r2SCAN ΔSCF run on 4H-SiC (P63mc), Cl on C's site next to interstitial O, 4H polytype, charge -1, on the C site with 4 Si at 1.89 Å, atom: Cl with 4 Si at 2.08 to 2.55 Å and 1 O at 2.31 Å, part of the defect (remark: such values missed their lab check, which had only other elements) finished: Cl 2p binding energy minus that of chlorine substituting for carbon in charge state +3 = -3.54 eV, initial-state Cl 2p binding-energy shift with respect to the Cl_C defect with charge +3 = -3.59 eV, final-state component of the Cl 2p CLS (vs. Cl_C with q = +3) = 0.05 eV